Calculated properties

r2SCAN predicts that Bi on the vanadium site (Bi_V) in alpha-Cu₃O₈V₂ (1 in 4) (remark: doubtful) has a net magnetic moment of the simulation cell (spin only) of 4 μB and a largest on-site spin moment of 0.692 μB.
rVV10 gives Fe substituting for Mo in MoO3-II in P21/m (1 in 8) a net magnetic moment of the simulation cell (spin only) of 4 μB and a largest on-site spin moment of 3.655 μB.